Calculated properties

Q: What does HSE06 give for Cu₂PdY₃ (space group P4/mmm) (remark: without LO-TO splitting)?
A: The top optical phonon is 164 cm-1.

Q: What does HSE06 give for BaCaCu₂Zn₂ (space group P3̄m1)?
A: The calculated band gap is 0.00 eV.

Q: What does SCAN+rVV10 give for AuGe₂InO₆ (space group R3)?
A: The density of states within about 0.2 eV of the Fermi level is 0.264 states/eV per atom.

Task: estimate the PBEsol result for Ge₃Si₅ (space group I4̄2m).
Answer: volume 20.9 Å³/atom

Task: estimate the PBEsol result for AlBP₂ (space group P3m1) (+2% axial strain in the [112̄0] direction).
Answer: volume 16.0 Å³/atom

Q: What does MACE-MPA-0+D3(BJ) (machine-learned potential) give for AlO₃Si (space group P3̄1m)?
A: The energy of formation is -2.74 eV/atom.

Q: What does optB88-vdW give for BiCuIn (space group P6₃mc)?
A: The lowest optical phonon at the zone centre (negative if imaginary) is 34.07 cm⁻¹.

Q: What does PET-MAD-S 1.6+D3(BJ) (machine-learned potential) give for O₆Pb₂ScTa (space group Amm2)?
A: The lowest optical phonon at the zone centre (negative if imaginary) is 45.39 cm⁻¹, the mean lattice thermal conductivity at 300 K is 1.986 W/(m K) and the mean lattice thermal conductivity at 300 K with a single isotope of each element is 1.987 W/(m K).